Computed values

| compound | case | functional | remark | thermochemical threshold energy at 0 K [eV] |
|---|---|---|---|---|
| gas-phase dissociative ionization e⁻ + CH2SiMe3 → SiMe3 + CH2⁺ + 2 e⁻ | parent molecule: trimethylsilylmethyl radical | CCSD(T)//ωB97X-D3(BJ) | not checked against measurements | 14.68 |
| gas-phase ion-pair formation e⁻ + SiF3(NHMe) → SiF3⁻ + NHMe⁺ (rearranged) + e⁻ | - | PBE0-D3(BJ)//ωB97X-D3(BJ) | not checked against measurements | 8.40 |
| gas-phase dissociative ionization e⁻ + SnMe(NMe2) → Sn(NMe2)⁺ + CH3 + 2 e⁻ | - | B2GP-PLYP-D3(BJ)//ωB97X-D3(BJ) | not checked against measurements | 8.63 |
| gas-phase dissociative electron attachment e⁻ + tmeda → (CH3)2NCHCH2N(CH3)2⁻ + H | parent molecule: tetramethylethylenediamine | CCSD(T)//ωB97X-D3(BJ) | not checked against measurements | 3.80 |
| dissociative electron ionisation of an isolated ZrCl3(OAc) molecule into ZrCl3⁺, neutral OAc and 2 outgoing electrons | - | r2SCAN-D4//ωB97X-D3(BJ) | not checked against measurements | 12.78 |
| the gas-phase dissociative ionization e⁻ + Pd(CO)3 → Pd(CO)2 + CO⁺ + 2 e⁻ | - | PBE0-D3(BJ)//ωB97X-D3(BJ) | not checked against measurements | 14.77 |
| gas-phase ion-pair formation e⁻ + IrCp(CNMe) → IrCp⁺ + CNMe⁻ (as loosely held pieces) + e⁻ | CNMe: methyl isocyanide | PBE0-D3(BJ)//ωB97X-D3(BJ) | not checked against measurements; a ground state's spin is unsure | 9.86 |
| ion-pair process e⁻ + Mn(CO)5 → [Mn(CO)4]⁻ + [CO]⁺ + e⁻ (gas phase) | - | r2SCAN-D4//ωB97X-D3(BJ) | not checked against measurements | 13.37 |
| gas-phase ion-pair formation e⁻ + RhCp(CO)(py) → RhCp(CO)⁻ + pyridine⁺ + e⁻ | py: pyridine | PBE0-D3(BJ)//ωB97X-D3(BJ) | not checked against measurements | 8.95 |
| gas-phase dissociative electron attachment e⁻ + InH3(PMe3) → InH2(PMe3) + H⁻ | - | CCSD(T)//ωB97X-D3(BJ) | not checked against measurements | 2.40 |
| the gas-phase dissociative ionization e⁻ + CF3SH → CF3⁺ + SH + 2 e⁻ | parent molecule: trifluoromethanethiol | ωB97M-V//ωB97X-D3(BJ) | not checked against measurements | 12.26 |
| gas-phase dissociative electron attachment e⁻ + In(C5Me5)Me → InMe + C5Me5⁻ | - | PBE0-D3(BJ)//ωB97X-D3(BJ) | not checked against measurements | -0.25 |
| dipolar dissociation (DD) channel e⁻ + SiCl2(OH) → [OH]⁻ + [SiCl2]⁺ + e⁻ (gas phase) | - | PBE0-D3(BJ)//ωB97X-D3(BJ) | not checked against measurements | 11.47 |
| ion-pair dissociation of gaseous PtF into Pt⁺ and F⁻ by electron impact | - | r2SCAN-D4//ωB97X-D3(BJ) | not checked against measurements; includes a large, rough spin-orbit shift | 9.51 |
| gas-phase dissociative electron attachment e⁻ + BMe(NH2)2 → BMe(NH2)⁻ + NH2 | - | CCSD(T)//ωB97X-D3(BJ) | not checked against measurements | 5.31 |
| the gas-phase dissociative electron attachment e⁻ + SeO2 → SeO + O⁻ | - | r2SCAN-D4//ωB97X-D3(BJ) | not checked against measurements | 2.61 |
| gas-phase electron-impact dissociative ionization InBr3(CO) + e⁻ → Br⁺ + InBr2(CO) + 2e⁻ | - | PBE0-D3(BJ)//ωB97X-D3(BJ) | not checked against measurements | 14.98 |
| gas-phase dissociative ionization e⁻ + MoO2(OMe) → MoO2 + OCH3⁺ (rearranged) + 2 e⁻ | - | CCSD(T)//ωB97X-D3(BJ) | not checked against measurements; some of this molecule's thresholds have a large triples correction | 11.69 |
| dissociative electron ionisation of an isolated Te(NH2)2 molecule into Te(NH2)⁺, neutral NH2 and 2 outgoing electrons | - | B2GP-PLYP-D3(BJ)//ωB97X-D3(BJ) | not checked against measurements; a ground state's spin is unsure | 10.34 |
| the gas-phase dissociative electron attachment e⁻ + FeCl2(CO)4 → FeCl(CO)4⁻ + Cl | - | B2GP-PLYP-D3(BJ)//ωB97X-D3(BJ) | not checked against measurements; the double hybrid and the other functionals disagree | -2.14 |
| gas-phase electron-impact dissociative ionization SrS + e⁻ → S⁺ + Sr + 2e⁻ | - | r2SCAN-D4//ωB97X-D3(BJ) | not checked against measurements | 14.38 |
| gas-phase ion-pair formation e⁻ + Al(allyl) → Al⁺ + allyl⁻ + e⁻ | - | CCSD(T)//ωB97X-D3(BJ) | not checked against measurements | 8.15 |
| gas-phase dissociative electron attachment e⁻ + RhCp(CO) → Rh(CO) + Cp⁻ | - | B2GP-PLYP-D3(BJ)//ωB97X-D3(BJ) | not checked against measurements; a ground state's spin is unsure | 1.34 |
| gas-phase dissociative ionization e⁻ + GeF(dmamp) → Ge(dmamp)⁺ + F + 2 e⁻ | dmamp: 1-dimethylamino-2-methyl-2-propoxo | B2GP-PLYP-D3(BJ)//ωB97X-D3(BJ) | not checked against measurements | 10.80 |